olivine LiCoAsO4 | r²SCAN+U | phonon free energy F_ph(50 K): 71 meV/atom | phonon free energy F_ph(100 K): 70 meV/atom | phonon free energy F_ph(200 K): 61 meV/atom | phonon free energy F_ph(298 K): 45 meV/atom | phonon free energy F_ph(600 K): -38 meV/atom | phonon free energy F_ph(1000 K): -203 meV/atom
TiTaC2 (R-3m) | PBEsol with spin–orbit coupling | bulk resistivity at room temperature: 14.0 μΩ cm